## cubic Rh2P (space group Fm-3m), J ⟂ [1-10] within the (110) surface plane, single crystal, Fuchs-Sondheimer-type diffuse surfaces with p = 0
r2SCAN + a Boltzmann size-effect model results
remark: not checked against measurements; its bulk resistivity comes from a calculation that missed its lab check
electrical resistivity at T = 295 K for a square cross-section interconnect line with 5 nm width: 22.8 uOhm cm
electrical resistivity at T = 295 K for a square cross-section interconnect line with 10 nm width: 13.4 uOhm cm
electrical resistivity at T = 295 K for a square cross-section interconnect line with 20 nm width: 8.52 uOhm cm